| Crystal | Space group | Case | Theory | Remark | Surface energy per unit area [J m⁻²] |
|---|---|---|---|---|---|
| Pb6S5Te | P2/m | (110) surface, 7.3 Å film | r2SCAN+rVV10 | - | 0.5 |
| NbRu₆Al₅ | Immm | (001)-oriented surface, 12.7 Å thick | MACE-MPA-0 (machine-learned potential) | - | 2.2 |
| BaIrGa2 | P63/mmc | (10-10) surface, 3.7 Å film | hybrid DFT (HSE06) | doubtful: it includes the strain energy of another functional's geometry | 1.0 |
| Zn2SnAs3 | Cc | (010) surface, 6.1 Å film | PET-MAD-S 1.6 (machine-learned potential) | - | 0.7 |
| Zr₂S₃ | R3̄ | (112̄0)-oriented surface, 12.3 Å thick | r2SCAN+SOC | doubtful: it includes the strain energy of another functional's geometry | 0.8 |
| TiPdSi | P-62m | (10-10) surface, 3.7 Å film | DFT (PBEsol) | - | 2.3 |
| LaAu2ZnGa2 | P-3m1 | (11-20) surface, 8.8 Å film | PET-MAD-S 1.6 (machine-learned potential) | - | 1.0 |
| MgAg₂TeSe₄ | Imma | (110)-oriented surface, 8.3 Å thick | BLYP | doubtful: it includes the strain energy of another functional's geometry | 0.1 |